Computed values

Formula	System	Method	Remark	Quadrupole coupling C_Q of ⁷¹Ga [MHz]
low-density amorphous structure of InGaZnO<sub>4</sub> at 4.75 grams per cubic centimetre	Ga atom (bonded to 4 O at 1.83 to 1.87 Å) (the lower in coupling of 2 such), defect-free, melt-quenched sample 6	r2SCAN with semicore states	such values missed their lab check; a learned potential made the glass	10.7